Formula  Symmetry  Method  Width of hyperbolic range [eV]  Mean interband ε2 from 800 to 2500 nm
Cu6LaBa2  P6/mmm  r2SCAN  0.00  29
AlGa3  I4/mmm  r2SCAN  0.00  83
Mg2ZnGa3  Cm  r2SCAN  0.00  26
Au5Ba6P  Immm  r2SCAN  0.00  18
NiTi3  Cmcm  r2SCAN  0.00  49
NaPd3Si2  Imm2  r2SCAN  0.00  26
RuCrTa6  I4/mmm  r2SCAN  0.00  37
CuNi3Ca3  Cmcm  r2SCAN  0.00  31